First-principles data

When an ordered monolayer of the amine C10H6F17N (R-NH2 → RNH2*, R = 1H,1H,2H,2H-perfluorodecyl) on bare Cu(100) (2.63 molecules per nm², 1 per cell) is calculated with rev-vdW-DF2, the n(gauche) for the tail bonds is 0 per cell, the ⟨N_bonds⟩ (molecule–surface) is 1 per molecule and the d(N_mol–Cu_surf) is 2.11 angstrom.